Simulation summary

Crystal	Symmetry	Theory	ΔEf [eV atom⁻¹]
Mg3Ru2ZnSn3	P-62m	r²SCAN	-0.1